Computed values

According to DFT-HSE06, Ba4Tl3InBi3As (space group Cm) (remark: doubtful: it includes the strain energy of another functional's geometry) has an E_mix (ref. Ba₄Tl₃InAs₄ and Ba₄Tl₃InBi₄, both Cm) of 10.68 meV/atom.